{"compound": "freestanding ZrO2 membrane with (111) faces and 6 cation layers, derived from the polar oIII polymorph (Pca2_1)", "system": "c-polarized, +P face with 1 extra OH⁻ and −P face with 1 extra H⁺, doped 2 Y for Zr with 1 O vacancy per 46 Å² cell, dopants at the −P surface", "method": "r²SCAN on r²SCAN+rVV10 geometries", "remark": "the same calculation in r2SCAN+rVV10 missed its lab check; includes a lasting rearrangement of the host", "E_seg(Y) relative to the slab's central layers (negative means segregation is preferred) [eV per Y]": -0.627}